First-principles data

formula  space group  system  theory  remark  result
wurtzite GaN with 8.33% Li and 8.33% Ta on the cation sublattice  -  zero stress, one Ga40Li4Ta4N48 special quasirandom structure (SQS)  DFT (r2SCAN)  not checked against measurements  c-axis longitudinal speed of sound under open-circuit conditions 6.82 km s⁻¹
cobalt disilicide (CoSi2)  -  type A step (close-packed edge, {100}-type riser) between (111) terraces, CaF2-type, unreconstructed vicinal (112), 8.7 Å wide terraces terminated by a complete Si-Co-Si trilayer, monolayer-high step, lowest-energy edge (PBEsol, midpoint of the chemical potential range), 1 extra Si per period beyond the bulk and terrace composition, least coordinated atom Si (CN = 5), at the Si site with CN = 8 within 2.76 Å  DFT (PBEsol)  -  outward displacement from the bulk position normal to the vicinal surface 0.06 Å; mean signed deviation of bond lengths from their bulk values 0.2 %
amorphous In-Ga oxide (In:Ga = 1:2)  -  Ga atom (neighbours O at 1.83, 1.91, 1.99, 2.02 and 2.11 Å; nearest metal Ga at 2.98 Å; 2.09 Å from the defect) at an O vacancy (charge +1; the missing O was bonded to 1 In and 3 Ga; nearest metals In at 2.0 Å, Ga at 2.1 Å, Ga at 2.2 Å, Ga at 2.4 Å and Ga at 3.1 Å)  LAK on r2SCAN geometries  a learned potential made the glass; this form is never the stable one in HSE06  s-orbital spin population in the atom's PAW sphere 0.009 electrons; l = 1 projected spin population in the atom's PAW augmentation sphere 0.007 electrons; l = 2 spin population in the atom's PAW augmentation sphere 0.002 electrons
W (110), bare  -  tetrakis(tert-butoxo)hafnium adsorbed on a full inhibitor layer of bis(dimethylamino)dimethylsilane (bound by SiMe2(NMe2)2 → SiC4H12N* + C2H6N*; 1.3 per nm²), less one molecule per cell,, simulation cell cross-section 1.48 nm²  transition-state theory on optB88-vdW//r2SCAN+rVV10  not checked against measurements; crowded by its periodic images; with estimated vibrations  Arrhenius Ea for molecular desorption at 250 °C 1.21 eV; log10 of the rate constant for non-dissociative desorption in s⁻¹ at 150 °C 9.8; log10 of the rate constant for non-dissociative desorption in s⁻¹ at 250 °C 12.5
aqueous Si–N hydrolysis of the Si(NH2)3-N(SiH3)2 cluster model of SiN_x with water as the attacking species  -  in neat water with 3 additional explicit waters, associative route  LC-ωPBE-D3(BJ)/SMD//B3LYP-D4  this method missed its lab check  reactant-complex free energy at 25 °C, referenced to the free reactants 9.7 kJ mol⁻¹; Gibbs free energy of the first transition state (Si-O bond formation) relative to the separated reactants at 25 °C 80.1 kJ mol⁻¹; relative Gibbs energy of intermediate 1 (adduct, 25 °C, separated reactants = 0) -3.8 kJ mol⁻¹; Gibbs free energy change from the separated reactants to the second intermediate, an adduct, at 25 °C 49.9 kJ mol⁻¹; ΔG(TS3, Si–N cleavage) vs. separated reactants at 25 °C 62.4 kJ mol⁻¹; G_rel of the product complex (25 °C, reference: infinitely separated reactants) -47.0 kJ mol⁻¹
wurtzite Al0.75Sc0.25N doped with 8.33% La on the cation sites  -  (0001) film biaxially strained by -1%, one Al32Sc12La4N48 SQS, P reversal in 48 f.u., lowest path found, path unconstrained  DFT (PBEsol)  not checked against measurements  ferroelectric switching barrier 55.8 meV per formula unit
extra aluminum atom in amorphous hydrogenated silicon carbide (a-SiC:H) with H content of 42%  -  q = 0, average of the lowest-energy sites of the cells  r2SCAN+rVV10 on r2SCAN geometries  not checked against measurements; the glass is a bond-switching model  dissolution energy relative to bulk Al 1.22 eV; solution energy relative to a free Al atom -2.51 eV
cubic yttria  -  F_{O}, charge state -1  DFT (r2SCAN)  such values missed their lab check  defect-induced change in the 1s binding energy of one oxygen atom 2.7 Å from the center of the defect (initial-state model, relative to the perfect crystal) -0.50 eV; initial-state O 1s core-level binding-energy shift relative to the perfect crystal (single atom 2.9 Å from the defect center, lower value of the 2 inequivalent sites at that distance) -0.48 eV; initial-state O 1s core-level binding energy shift relative to the pristine crystal, averaged over 2 atoms at 2.9 Å from the defect center (higher value of 2 inequivalent site types at that distance) -0.39 eV; defect-induced change in the 1s binding energy of one oxygen atom 3.2 Å from the center of the defect (initial-state model, relative to the perfect crystal) -0.19 eV; O 1s binding-energy shift from the defect-free crystal in the initial-state approximation (average of 2 atoms 3.3 Å from the defect center) -0.20 eV; defect-induced change in the 1s binding energy of one oxygen atom 3.8 Å from the center of the defect (initial-state model, relative to the perfect crystal) -0.43 eV
surface decomposition of CH3NH2* to CH3NH* + H* on the Si termination of TaSi2(10-12)  -  -  harmonic transition-state theory on r2SCAN+rVV10//rev-vdW-DF2  the same calculation in rev-vdW-DF2 missed its lab check on barriers  log10 of the rate constant of the forward reaction in s⁻¹ at 200 °C 4.9; log10 of the rate constant of the forward reaction in s⁻¹ at 300 °C 6.3; log10 of the rate constant of the forward reaction in s⁻¹ at 400 °C 7.4; log10 kb (s⁻¹ per site, unit coverages) at 300 °C -2.0; log10 of the fraction of gas-phase collisions with the surface that lead to reaction at 300 °C -1.4
gas-phase ion-pair formation e⁻ + Te(NMe2)(OH) → Te(OH)⁻ + NMe2⁺ + e⁻  -  -  B2GP-PLYP-D3(BJ)//ωB97X-D3(BJ)  not checked against measurements; a ground state's spin is unsure; the ion is taken intact, though it has a lower isomer  Eth (thermochemical, 0 K) 9.07 eV
zinc-blende GaAs  F-43m  Ti on Ga's site, charge +1, atom: Ga with 4 As at 2.45 to 2.49 Å, 4.0 Å from the defect  DFT (r2SCAN)  -  QTAIM atomic charge of Ga in the ground state 0.67 e; Bader charge difference Δq of Ga (defective minus pristine crystal) 0.00 e
free-standing α-Al2O3(11-20) thin film (corundum, R-3c, 6 cation layers)  -  2 adsorbed H2O per face per 36 Å² surface unit cell, indices based on a 4.8 × 4.8 × 13.0 Å unit cell  LDA on r2SCAN+rVV10 geometries  not checked against measurements; sensitive to the arrangement of H  abs(E_vac(top face) − E_vac(bottom face)) 0.00 eV
sublimation 2 Al(C7H18N2)H3(s) → Al2C14H42N4(g) (C7H18N2 has SMILES CN(C)CCCN(C)C)  -  chain structure, space group Pbca, 8 formula units per primitive cell  PBE0-D4//rev-vdW-DF2  the same calculation in rev-vdW-DF2 missed its lab check on differences between like compounds  sublimation energy at 0 K without ZPE 148.4 kJ mol⁻¹; molar enthalpy of sublimation at T = 298 K, taken as the electronic sublimation energy minus 2RT 143.4 kJ mol⁻¹
MIM structure with a monoclinic HfO2(010) dielectric, TiN(001) electrodes and 3.7 × 10¹⁴ cm⁻² of excess O  -  O atom (bonded to 3 Hf at 2.00 to 2.18 Å; 4.3 Å into the monoclinic HfO2(010) from the electrode's outer plane) in a stack  PBEsol ΔSCF on r2SCAN geometries  atoms' shifts narrowly missed their lab check; one small model of the interface; the shift's zero is unsure by a few tenths of an eV  O 1s binding energy shift relative to the average in monoclinic HfO2(010) at 3 to 5.5 Å from the metal -0.29 eV; ΔE_init(O 1s) relative to the mean binding energy 3–5.5 Å from the metal in monoclinic HfO2(010) -0.33 eV; core-hole screening contribution to the O 1s binding-energy shift, referenced to the mean line in monoclinic HfO2(010) between 3 and 5.5 Å from the metal 0.04 eV
amorphous InGaZnO4 with a low mass density of 5.24 g cm⁻³  -  O atom (bonded to 1 In and 2 Zn; to 2 In and 2 Zn without the defect; 1.74 Å from the defect) at an O vacancy holding two H (charge +2; as one H on metal and a hydroxyl; the missing O was bonded to 2 In and 2 Zn; nearest metals Zn at 1.9 Å, Zn at 2.0 Å, In at 2.3 Å, In at 2.7 Å and Ga at 3.5 Å)  DFT (r2SCAN)  not checked against measurements; a learned potential made the glass; without the cell's charged background, about 0.2 eV higher per unit of positive charge; with the core hole its sign may differ  O 1s XPS binding energy shift (initial-state approximation) referenced to the mean of all O sites in the defect-free film 0.14 eV; O 1s BE shift (initial state only, same atom, defective minus pristine) -0.20 eV
4H-silicon carbide  P63mc  Au_{Si}, polytype 4H, site Si(h), charge state 0, 3 unpaired e⁻, defect conc. 1E20/cm³, avg. over directions  PBEsol (partly with r2SCAN force constants) + T-matrix and Boltzmann transport  the same calculation in r2SCAN missed its lab check; leaves out scattering by the defect's spin or reorientation; from a small supercell, whose images affect the defect strongly  κph at 300 K for a 20 nm phonon-boundary scattering length 25.0 W/m-K; κph at 300 K for a 100 nm phonon-boundary scattering length 53.9 W/m-K; κph at 300 K for a 1000 nm phonon-boundary scattering length 85.1 W/m-K
ZrO2 in the polar orthorhombic Pca2_1 structure with Al replacing 3.12% and Y replacing 3.12% of the cations, charge-balanced by vacancies on 1.56% of the O sites  -  zero stress, one Zr30AlYO63 special quasirandom structure (SQS)  r2SCAN+rVV10  -  mean strain-clamped static permittivity, electronic plus ionic 25.3; low-frequency dielectric constant along [100], the long axis, at constant strain 20.5; low-frequency dielectric constant along [010], clamped cell 26.7; ε33^S (static, polar axis c) 28.6
gas-phase reaction Ni(CO)4 → Ni(CO)3 + CO  -  -  a collision-limit estimate on ωB97M-V//PBE0-D3(BJ)  not checked against measurements; unsure, as CCSD(T) disagrees  upper limit of log10 k∞ (k∞ in s⁻¹) at 200 °C 7.8; upper limit of log10 k∞ (k∞ in s⁻¹) at 300 °C 9.7; upper limit of log10 k∞ (k∞ in s⁻¹) at 400 °C 10.9
4-atom Sb nucleus on a Mo(110) substrate  -  lowest-energy structure found, unreacted with the surface  DFT (PBEsol)  the same calculation in r2SCAN+rVV10 missed its lab check; a much lower form may have been missed  Eb/n relative to isolated adatoms (positive = attractive) -0.19 eV; detachment energy of one atom to an isolated adatom -0.44 eV; average energy per atom needed to remove all atoms of the cluster from the surface to vacuum as free atoms 4.84 eV; energy cost of dividing into two surface-bound clusters with 2 and 2 atoms -0.45 eV
c-indium(III) oxide  -  Mo_{i}  DFT (r2SCAN)  this charge state isn't settled  Bader charge on Mo for defect charge state q = +6 2.76 e; Bader charge on Mo for defect charge state q = +5 2.47 e; Bader charge on Mo for defect charge state q = +4 2.15 e; Bader charge on Mo for defect charge state q = +3 1.79 e
wurtzite GaN with 8.33% Ca and 8.33% Ti on the cation sublattice  -  σ = 0, Ga40Ca4Ti4N48 SQS (one configuration), homogeneous P reversal, wurtzite → h-BN-like → inverted wurtzite  DFT (r2SCAN)  the same calculation in r2SCAN+rVV10 missed its lab check; real films switch at far lower fields  intrinsic coercive field for forward switching, from the steepest slope of the energy path 33.8 MV/cm; intrinsic switching field from the maximum slope of the energy path, backward 32.8 MV/cm
the reaction 1/2 [RuCl2(CO)3]2(g) + H2(g) → Ru(s) + 3 CO(g) + 2 HCl(g)  -  -  CCSD(T) with measured sublimation enthalpies  -  heat of reaction at 298 K (ΔH) 2.09 eV
H scission step BH2OC(CF3)(CHC(CF3)(O))* → BHOC(CF3)(CHC(CF3)(O))* + H* on the (211) facet of Ir  -  -  rev-vdW-DF2  not checked against measurements; a bond is so stretched that an adsorbate may be little more than its pieces  reaction energy at infinite separation of the adsorbed species -0.74 eV
CH3C(CH3)NC* → CH3C(CH2)NC* + H* on Si-precovered Ni/Si-terminated NiSi(111) (13.0 Si/nm²)  -  cell cross-section 1.16 nm^2  rev-vdW-DF2  this method missed its lab check on clean surfaces' barriers  Ea from the adsorbed reactant 0.84 eV; ΔETS relative to the clean surface (gas-phase reference for both) 0.06 eV